{"formula": "amorphous In-Ga-O with In:Ga = 3:1", "case": "In atom (with a share of the trapped electrons; neighbours O at 2.11, 2.15, 2.15 and 2.21 Å; nearest metal In at 2.86 Å; 3.98 Å from the defect) at interstitial H (charge -1; as a hydroxyl; nearest metals In at 2.5 Å, In at 2.6 Å, In at 2.8 Å, In at 3.0 Å and In at 3.3 Å)", "xc": "DFT-r2SCAN", "remark": "a learned potential made the glass; it may ionize in a larger cell; metals trap two of the electrons, and in HSE06 such forms are almost never as stable as charge +1", "number of s electrons gained within the atom's sphere on introducing the defect": 0.08}